tetragonal Ti2InSi [P4/mmm] / PET-OMAD-S (machine-learned potential) / elastic stiffness c44 73.17 GPa / ν_VRH 0.323 / polycrystalline longitudinal sound velocity 5.419 km/s / transverse acoustic velocity v_T in polycrystalline form 2.769 km/s / θ_D from elastic constants 364.9 K
cubic Mn4N [Pm-3m], -1.5% biaxial strain parallel to (110) / DFT-LDA / net spin moment 0.33 μ_B/atom [measured: unstrained Mn4N (Pm-3m): saturation moment per atom = 0.2 μB]
cubic WSe3 [Pm-3m] / rev-vdW-DF2 / mass density 5.848 g/cm^3 / average distance from each atom to its closest neighbor 2.463 angstrom / unit-cell edge length a 4.925 angstrom / closest interatomic contact involving tungsten 2.463 angstrom
tetragonal Rb2AgF5 [P4/mmm], ε_[100] = -1.5%, uniaxial / DFT (PBEsol) / electronic DOS in a window of about ±0.2 eV centered on the Fermi energy 0.644 states/eV per atom / E(ε) − E(0) 0.265 meV atom⁻¹ / longitudinal stress in uniaxial tension (+) or compression (−) -0.451 GPa
trigonal Zr3S4Te2 [P3m1], at a pressure of 6 GPa / HSE06+D3(BJ) / computed bandgap 0.00 eV
hexagonal Mn4AlC2As [P-6m2], FM ordering / GAM (remark: doubtful: it relaxed to a cell whose proportions differ from the given one's by over 8%) / electronic DOS in a window of about ±0.2 eV centered on the Fermi energy 0.500 states/eV per atom / DOS spin polarization near E_F -44.50 % / maximum site-projected spin moment 2.746 Bohr magnetons
Cd2TiO4 [P4322] / r2SCAN meta-GGA / mass density 6.077 g/cm^3 / average distance from each atom to its closest neighbor 2.034 angstrom / unit-cell edge length a 6.482 angstrom / c-axis length 8.757 angstrom / Cd-site bond distance averaged over the first neighbor shell 2.271 angstrom
monoclinic Ag5BiO5 [C2/m] / DFT-LDA / electronic DOS in a window of about ±0.4 eV centered on the Fermi energy 0.390 states/eV per atom
rhombohedral Re3TiS4Te4 [R3m] / MACE-MPA-0 (machine-learned potential) / elastic stiffness c44 22.24 GPa / ν_VRH 0.319 / polycrystalline longitudinal sound velocity 3.659 km/s / transverse acoustic velocity v_T in polycrystalline form 1.888 km/s / θ_D from elastic constants 223.5 K
orthorhombic ordered Hf2In0.5Ga0.5 [Cmmm] / GAM / enthalpy of formation -0.25 eV atom⁻¹
monoclinic Zn3HfSe2Br6 [P2_1/c] / r2SCAN meta-GGA / effective mass of electrons 0.74 m0
TiMo2S2Se4 [P3m1] / rev-vdW-DF2 / electronic DOS in a window of about ±0.2 eV centered on the Fermi energy 0.284 states/eV per atom